Computed values

AuCu3-type YPd3, (111) surface, 4.7 Å thick by GGA-PBEsol => surface energy 1.54 J/m²
Y3ZnGa2 (P4/mmm), (110) surface, 7.4 Å film by GGA-PBEsol (remark: doubtful: the cell's symmetry or starting geometry may have kept it from a lower structure) => surface energy 1.20 J/m²
Sc2ZrO (P6_3/mmc), (11-20) surface, 6.3 Å thick by HISS (remark: doubtful: it includes the strain energy of another functional's geometry) => surface energy 1.38 J/m²
NbRuP (Pnma), (001) surface, 7.1 Å thick by PET-OMat-S (machine-learned potential) => surface energy 2.40 J/m²
strontium tin oxide (SrSnO3) (R-3c), (11-20) surface, 8.6 Å thick by GGA-PBEsol => surface energy 1.23 J/m²
HfTiNbN3 (P3m1), (11-20) surface, 9.3 Å thick by MACE-MPA-0 (machine-learned potential) => surface energy 2.16 J/m²
Mg2AgGaSe4 (I-42m), (100) surface, 6.0 Å thick by PET-OMat-S (machine-learned potential) => surface energy 0.57 J/m²
Ca3PdAl3Ge2 (P-62m), (10-10) surface, 18.0 Å thick by r2SCAN+SOC (remark: doubtful: it includes the strain energy of another functional's geometry) => surface energy 1.10 J/m²
LaRhNiSnAs (P4/nmm), (101) surface, 11.9 Å thick by optB86b-vdW (remark: doubtful: it includes the strain energy of another functional's geometry) => surface energy 1.22 J/m²
PbCuF4 (C2/m), (100) surface, 11.7 Å film by SevenNet-l3i5 (machine-learned potential) => surface energy 0.23 J/m²
Hg2ZnSeTe2 (Cm), (010) surface, 4.4 Å thick by MS1 (remark: doubtful: it includes the strain energy of another functional's geometry) => surface energy 0.11 J/m²
Rb2LiAs (Cmcm), (010) surface, 8.2 Å film by GGA-PBEsol => surface energy 0.39 J/m²
NiAs-type aluminum monophosphide, (11-20) surface, 7.2 Å thick by DFT-LDA => surface energy 0.93 J/m²
TiIrZnGa (F-43m), (110) surface, 6.5 Å thick by WC (remark: doubtful: it includes the strain energy of another functional's geometry) => surface energy 1.62 J/m²
CoPt3 (Pm-3m), (111) surface, 11.1 Å film by SCAN+rVV10 (remark: doubtful: it includes the strain energy of another functional's geometry) => surface energy 1.50 J/m²
Zr2Sn (P4/nmm), (100) surface, 10.2 Å thick by r²SCAN => surface energy 1.80 J/m²